Calculated properties

Q: What does DFT (PBEsol) give for chalcopyrite CuTlTe2 (-1% biaxial strain in the (001) plane) (remark: without LO-TO splitting)?
A: The highest phonon wavenumber at q = 0 (without LO–TO splitting) is 187 cm^-1.

Task: estimate the HSE06 hybrid DFT result for YScCu2Ga2 (P-3m1) (at 3 GPa) (remark: without LO-TO splitting).
Answer: highest phonon wavenumber at q = 0 (without LO–TO splitting) 247 cm^-1

Task: estimate the MACE-MPA-0 (machine-learned potential) result for manganese(II) metasilicate (R-3) (+1.6% biaxial strain in the (0001) plane, other dimensions held) (remark: without LO-TO splitting).
Answer: highest phonon wavenumber at q = 0 (without LO–TO splitting) 717 cm^-1

Q: What does DFT (PBEsol) give for Ag3SbTe3 (R3c) (remark: without LO-TO splitting)?
A: The highest phonon wavenumber at q = 0 (without LO–TO splitting) is 160 cm^-1.

Task: estimate the r2SCAN meta-GGA result for CdHgSeTe (Pm) (+1.6% uniaxial strain along [001], other dimensions held) (remark: without LO-TO splitting).
Answer: highest phonon wavenumber at q = 0 (without LO–TO splitting) 165 cm^-1

Q: What does DFT (PBEsol) give for Nb5Mo3 (Pmm2) (remark: without LO-TO splitting)?
A: The highest phonon wavenumber at q = 0 (without LO–TO splitting) is 260 cm^-1.

Q: What does DFT (PBEsol) give for Ti8Si5C (I-4) (remark: without LO-TO splitting)?
A: The highest phonon wavenumber at q = 0 (without LO–TO splitting) is 547 cm^-1.

Q: What does r2SCAN meta-GGA give for Li2BaTiO4 (I-42m) (remark: without LO-TO splitting)?
A: The highest phonon wavenumber at q = 0 (without LO–TO splitting) is 726 cm^-1.

Task: estimate the DFT (PBEsol) result for CsVTe3 (C222_1) (remark: without LO-TO splitting).
Answer: highest phonon wavenumber at q = 0 (without LO–TO splitting) 310 cm^-1

Task: estimate the HSEsol result for Hf2Ti2O (P-3m1) (remark: without LO-TO splitting).
Answer: highest phonon wavenumber at q = 0 (without LO–TO splitting) 479 cm^-1

Q: What does r2SCAN+rVV10 give for CaReBr5Cl (P1) (on the lattice of CaMnBr5Cl) (remark: without LO-TO splitting)?
A: The highest phonon wavenumber at q = 0 (without LO–TO splitting) is 295 cm^-1.

Task: estimate the PET-OMat-S (machine-learned potential) result for Co2NiAl (P4/mmm) (-2% uniaxial strain along [110]) (remark: without LO-TO splitting).
Answer: highest phonon wavenumber at q = 0 (without LO–TO splitting) 361 cm^-1

Q: What does DFT (PBEsol) give for B3N2P (I-4m2) (remark: without LO-TO splitting)?
A: The highest phonon wavenumber at q = 0 (without LO–TO splitting) is 1035 cm^-1.

Q: What does DFT (PBEsol) give for SnGe6Si (P3m1) (remark: without LO-TO splitting)?
A: The highest phonon wavenumber at q = 0 (without LO–TO splitting) is 360 cm^-1.

Q: What does HSE06 hybrid DFT give for PbP2O6 (C2/m) (remark: without LO-TO splitting)?
A: The highest phonon wavenumber at q = 0 (without LO–TO splitting) is 1271 cm^-1.

Task: estimate the r2SCAN meta-GGA result for Ga6N2P2SbAs (P1) (on the lattice of Al6N2P2SbAs) (remark: without LO-TO splitting).
Answer: highest phonon wavenumber at q = 0 (without LO–TO splitting) 607 cm^-1